Calculated properties

## 2×1-reconstructed (100) face of germanium with each row consisting of identically oriented SH–Ge–Ge–H dimers, band of the bend of SH bonded to Ge and Hf (the higher in wavenumber of 2 such; one mode per cell) at the reacting site after the step S-H* + HfCl4 → S-HfCl3* + HCl, 1.3 nm² cell
DFT-PBEsol results
remark: the product may have lower forms
harmonic vibrational wavenumber ν̃: 670 cm-1

## amorphous indium gallium zinc oxide with an atomic ratio of In:Ga:Zn = 3:1:1, Zn atom (bonded to 4 O; 3.94 Å from the defect) at an O vacancy with one H 4.0 Å away (charge -1; as H on metal; the missing O was bonded to 2 In and 2 Zn; the metals nearest to the vacant site are Ga at 1.6 Å, In at 1.6 Å, Zn at 2.1 Å, Ga at 3.2 Å and Zn at 3.4 Å)
HSE06 on r2SCAN geometries results
remark: such values missed their lab check; a learned potential made the glass; it may ionize in a larger cell; metals trap two of the electrons, and in HSE06 such forms are almost never as stable as charge +1; the sign means little, as η is near 1
C_Q (e²qQ/h) of ⁶⁷Zn: -13.0 MHz

## Sc-doped polar orthorhombic Hf₀.₂₅Zr₀.₇₅O₂ (Pca2₁) with Sc on 12.5% of cation sites and charge-compensating vacancies on 3.12% of O sites, stress-free, one quasi-random Zr21Hf7Sc4O62 cell
r2SCAN+rVV10 results
mean atomic charge of Sc from Bader analysis: 2.12 e
mean atomic charge of Zr from Bader analysis: 2.69 e
mean atomic charge of Hf from Bader analysis: 2.72 e
mean atomic charge of O from Bader analysis: -1.35 e

## polar orthorhombic (Pca21) ZrO2 with Zn on 3.12% of the cation sites and compensating vacancies on 1.56% of the O sites, clamped to the polar phase's (111) plane at 0% biaxial strain, in its own lowest orientation, one quasi-random Zr31ZnO63 cell
r2SCAN+rVV10 results
remark: not checked against measurements
ΔE relative to the polar Pca2_1 film: 0.0 meV per formula unit

## monoclinic zirconium oxide, oxygen-niobium pair (Oᵢ–Nb_Zr), charge 0, spin 1/2, about C1 symmetry, nucleus: Nb with 7 O at 1.92 to 2.39 Å, part of the defect, 3.72 Å from the atom with the most spin
DFT-HSE06 results
remark: transition-metal guests' couplings missed their lab check; this charge is never the stable one
⁹³Nb principal hyperfine coupling constant of smallest magnitude: -0.09 MHz
⁹³Nb HFC principal value (middle in magnitude): 0.62 MHz
⁹³Nb principal hyperfine coupling constant of largest magnitude: -0.66 MHz
core-polarisation contribution to A_iso(⁹³Nb): 0.04 MHz

## amorphous In-Zn oxide (In:Zn = 1:1), O atom (bonded to 3 In and 1 Zn; 3.48 Å from the defect) at interstitial H (charge -1; as a hydroxyl; nearest metals In at 2.5 Å, In at 2.5 Å, In at 2.7 Å, Zn at 2.8 Å and In at 2.9 Å)
DFT-r2SCAN results
remark: such values missed their lab check; a learned potential made the glass; it may ionize in a larger cell; metals trap two of the electrons, and in HSE06 such forms are almost never as stable as charge +1
oxygen-17 quadrupolar coupling C_Q: -1.90 MHz
electric field gradient asymmetry parameter: 0.75

## amorphous gallium-zinc oxide (1:2 Ga:Zn), Zn atom (bonded to 5 O at 1.97 to 2.30 Å), defect-free, quenched sample 5
r2SCAN with semicore states results
remark: such values missed their lab check; a learned potential made the glass
C_Q (e²qQ/h) of ⁶⁷Zn: -15.4 MHz

## monoclinic HfO2 (P21/c), Mg on Hf's site next to Ti on Hf's site, net spin 0 μB at charge -2 and 1 μB at charge -3
HISS results
remark: the pair isn't bound at some charges; such barriers missed their lab check, and real ones can be far lower
height of the crossing point above the initial-state minimum in the configuration coordinate diagram, electron capture at q = -2: 0.13 eV
E_b (Marcus), electron capture, q = -2: 0.14 eV